Calculated properties

| crystal | space group | theory | unit-cell edge length a [Å] | unit-cell edge length c [Å] |
|---|---|---|---|---|
| Li5GaN2Te | P4/mmm | PBEsol | 4.325 | 7.425 |